Computed values

surface reaction CH3C(CH2)OH_ads → CH3C(CH)OH_ads + H_ads on single-crystal Ru(10-11); rev-vdW-DF2 (remark: this method missed its lab check); activation barrier from the adsorbed reactant: 0.33 eV; energy of the transition state relative to the gas-phase reactant: -1.42 eV